{"formula": "NbMn2Te6", "sg": "#12", "xc": "r²SCAN+rVV10", "remark": "doubtful: it relaxed to a cell whose proportions differ from the given one's by over 8%", "net spin moment [μB/atom]": 0.81}
{"formula": "Pd6NiAg", "sg": "#123", "case": "under uniaxial strain of +1% in the [001] direction, other dimensions fixed", "xc": "PBEsol", "remark": "doubtful", "net spin moment [μB/atom]": 0.16}
{"formula": "cubic SrMn7O12", "case": "(001) biaxial strain, ε = -3%", "xc": "PBEsol", "net spin moment [μB/atom]": 1.30}
{"formula": "BaMn3O4", "sg": "#65", "xc": "PBEsol", "remark": "doubtful", "net spin moment [μB/atom]": 1.31}